First-principles data

| Crystal | System | Functional | Average effective coordination number of Al | Average length of bonds to Al [angstrom] | Average effective coordination number of Ca | Average length of bonds to Ca [angstrom] | Average effective coordination number of Zr | Average length of bonds to Zr [angstrom] |
|---|---|---|---|---|---|---|---|---|
| wurtzite AlN with Ca on 25% of the cation sites and Zr on 25% of the cation sites | stress-free, one quasi-random Al24Ca12Zr12N48 cell | r2SCAN+rVV10 | 3.9 | 1.916 | 4.1 | 2.321 | 3.8 | 2.074 |